Calculated properties

| Formula | Space group | Case | Functional | Result |
|---|---|---|---|---|
| TiWAl6 | P4/mmm, No. 123 | (001) in-plane biaxial strain of -2.4% | DFT (PBE) | lowest optical-branch frequency at the BZ center (negative for an imaginary mode) 133.5 cm-1 |
| BiCu3S3 | R-3, No. 148 | (0001) in-plane biaxial strain of -1.6% | PET-OMAD-S+D3(BJ) (machine-learned potential) | total energy per atom referenced to zero strain 3.343 meV atom⁻¹; mean in-plane stress σ_∥ (positive = tensile) -1.907 GPa |